Compound; Space group; Case; Functional; Result
rhombohedral V3Mn4Ga; #166; -; GGA-PBEsol; net moment 0.24 μB per atom
trigonal SrPbMgH6; #156; shear strain of +3.6% between the [0001] and [1-100] directions; HSE; "mean distance to the nearest neighbour 2.041 Å; shortest distance from Mg to its first shell of neighbours 1.885 Å; longest distance from Mg to its first shell of neighbours 2.127 Å"